{"compound": "carborundum (SiC)", "space_group": "P6_3mc, no. 186", "system": "Sc_Si at a 90° Si-core Shockley partial on the (0001) basal plane, 4H polytype, Burgers vector 1/3⟨1-100⟩, line along ⟨11-20⟩, glide plane (0001), core structure: glide set, with the double-period reconstruction, one defect per 12.3 Å of line", "method": "HSE06 on r²SCAN geometries", "remark": "the same calculation in r2SCAN missed its lab check in Si", "binding energy to the dislocation (positive = attractive) at a Fermi level 0.6 eV above the VBM [eV]": 3.23, "binding energy to the dislocation (positive = attractive) at a Fermi level 2.91 eV above the VBM [eV]": 1.49}
{"compound": "elemental silicon (Si)", "space_group": "Fd-3m, no. 227", "system": "30° Shockley partial dislocation with an He interstitial, Burgers vector 1/6⟨112⟩, line along ⟨110⟩, glide plane (111), core structure: glide set, with its core atoms paired along the line, one defect per 15.4 Å of line", "method": "dielectric-dependent r²SCAN hybrid on r²SCAN geometries", "remark": "the same calculation in r2SCAN missed its lab check", "segregation energy to the dislocation for charge state 0, sign chosen so that positive means attraction [eV]": 0.71}
{"compound": "gallium(III) arsenide (GaAs)", "space_group": "F-43m, no. 216", "system": "Ge-on-As substitution at the Ga-core perfect 60° dislocation, Burgers vector 1/2⟨110⟩, line along ⟨110⟩, glide plane (111), core structure: glide set, with a 5/7 ring and a single period, one defect per 16.0 Å of line", "method": "HSE06 on r²SCAN geometries", "remark": "the same calculation in r2SCAN missed its lab check in Si; includes the potential of a charged line, which depends on the cell", "segregation energy to the dislocation for charge state -1, sign chosen so that positive means attraction [eV]": 0.53}